DFT results

r2SCAN gives trigonal dizirconium carbide (Zr2C) in P-3m1 (at the lattice parameters of Ta2C) a mean distance to the nearest neighbour of 2.200 Å and a mean distance from the Zr site to its 3 nearest neighbours of 2.200 Å.
r2SCAN gives tetragonal SrAuCuSi2 in I-4m2 (+1.6% axial strain along [001] at fixed cross-section) a mean distance to the nearest neighbour of 2.641 Å, a shortest distance from Sr to its first shell of neighbours of 3.265 Å and a longest distance from Sr to its first shell of neighbours of 3.346 Å.
r2SCAN gives B1 indium(II) selenide (under biaxial strain of +2.25% in the (001) plane, other dimensions fixed) a mean distance to the nearest neighbour of 2.931 Å, a shortest distance from Se to its first shell of neighbours of 2.931 Å and a longest distance from Se to its first shell of neighbours of 2.997 Å.
r2SCAN predicts that MAX-phase V2CGe (strained +1.12% in shear between [1-100] and [11-20]) has a mean distance to the nearest neighbour of 2.172 Å, a shortest distance from V to its first shell of neighbours of 2.028 Å and a longest distance from V to its first shell of neighbours of 2.041 Å.
HSE06 gives rhombohedral In3AlPAs3 in R3m (+3% axial strain along [1-100] at fixed cross-section) a mean distance to the nearest neighbour of 2.558 Å, a shortest distance from In to its first shell of neighbours of 2.567 Å and a longest distance from In to its first shell of neighbours of 2.667 Å.
r2SCAN predicts that monoclinic K2SnMg2Te4 in C2/m (at the lattice parameters of Tl2SnMg2Te4) has a mean distance to the nearest neighbour of 2.981 Å and a mean distance from the K site to its 8 nearest neighbours of 3.715 Å.
r2SCAN+D3(BJ) gives monoclinic AgBrCl in P21/m (+2% axial strain along [010] at fixed cross-section) a mean distance to the nearest neighbour of 2.526 Å, a shortest distance from Cl to its first shell of neighbours of 2.491 Å and a longest distance from Cl to its first shell of neighbours of 2.491 Å.
HSE06 gives rhombohedral Mg2Zn5S7 in R3m (at the lattice parameters of Mg2Cd5S7) a mean distance to the nearest neighbour of 2.490 Å and a mean distance from the Zn site to its 4 nearest neighbours of 2.504 Å.
r2SCAN gives Ba2SrO3 in Immm (+3% uniaxial strain along [010], other dimensions held) a mean distance to the nearest neighbour of 2.658 Å, a shortest distance from Ba to its first shell of neighbours of 2.701 Å and a longest distance from Ba to its first shell of neighbours of 2.819 Å.
r2SCAN predicts that tetragonal CuTl3Sb2Te2 in P-4m2 (at the lattice parameters of CuIn3Sb2Te2) has a mean distance to the nearest neighbour of 2.733 Å and a mean distance from the Tl site to its 4 nearest neighbours of 2.846 Å.
r2SCAN predicts that tetragonal W3MoRu2 in P4/mmm (at the lattice parameters of Nb3MoRu2) has a mean distance to the nearest neighbour of 2.724 Å and a mean distance from the W site to its first shell of neighbours of 2.897 Å.
r2SCAN predicts that cubic NiAgTe in F-43m (at the lattice parameters of NiCuTe) has a mean distance to the nearest neighbour of 2.523 Å and a mean distance from the Ag site to its 4 nearest neighbours of 2.523 Å.
r2SCAN gives cubic In4BiSb3 in P-43m (+2.4% axial strain along [001] at fixed cross-section) a mean distance to the nearest neighbour of 2.878 Å, a shortest distance from Bi to its first shell of neighbours of 2.921 Å and a longest distance from Bi to its first shell of neighbours of 2.921 Å.
r2SCAN gives orthorhombic PdSe2F in C2221 (+3% axial strain along [100] at fixed cross-section) a mean distance to the nearest neighbour of 2.230 Å, a shortest distance from Se to its first shell of neighbours of 2.265 Å and a longest distance from Se to its first shell of neighbours of 2.833 Å.
PBEsol gives MnRuP4 in P2/m (on the lattice of MnRuAs4) a mean distance to the nearest neighbour of 2.391 Å and a mean distance from the P site to its 4 nearest neighbours of 2.426 Å.
r2SCAN gives trigonal PdCuSb2 in P-3m1 (at the lattice parameters of PdAuSb2) a mean distance to the nearest neighbour of 2.796 Å and a mean distance from the Cu site to its 8 nearest neighbours of 2.861 Å.
PBEsol predicts that triclinic AgMnInS3 in P1 (under biaxial strain of +2% in the (001) plane, other dimensions fixed) has a mean distance to the nearest neighbour of 2.413 Å, a shortest distance from S to its first shell of neighbours of 2.349 Å and a longest distance from S to its first shell of neighbours of 2.566 Å.
r2SCAN gives hexagonal CaScS2 in P63/mmc (at the lattice parameters of CaYS2) a mean distance to the nearest neighbour of 2.759 Å and a mean distance from the Sc site to its 6 nearest neighbours of 2.708 Å.
r2SCAN gives tetragonal TiV3C2N2 in I4/mmm (at the lattice parameters of TiNb3C2N2) a mean distance to the nearest neighbour of 2.198 Å and a mean distance from the V site to its 6 nearest neighbours of 2.203 Å.
r2SCAN predicts that α-iron disilicide (+2% axial strain along [001] at fixed cross-section) has a mean distance to the nearest neighbour of 2.364 Å, a shortest distance from Fe to its first shell of neighbours of 2.364 Å and a longest distance from Fe to its first shell of neighbours of 2.364 Å.
HSE06 predicts that CaZr2SeO8 in Cmmm (on the lattice of CaZr2TeO8) has a mean distance to the nearest neighbour of 1.933 Å and a mean distance from the Se site to its 6 nearest neighbours of 1.831 Å.
r2SCAN gives Ba3Bi2O5Se in P4/mmm (on the lattice of Ba3In2O5Se) a mean distance to the nearest neighbour of 2.463 Å and a mean distance from the Bi site to its 5 nearest neighbours of 2.130 Å.
r2SCAN predicts that rhombohedral Pd3InSnBi in R3 (at the lattice parameters of Au3InSnBi) has a mean distance to the nearest neighbour of 2.839 Å and a mean distance from the Pd site to its 8 nearest neighbours of 2.955 Å.
r2SCAN gives rhombohedral Na2SnTeO6 in R3 (+2% axial strain along [0001] at fixed cross-section) a mean distance to the nearest neighbour of 2.031 Å, a shortest distance from Te to its first shell of neighbours of 1.932 Å and a longest distance from Te to its first shell of neighbours of 1.957 Å.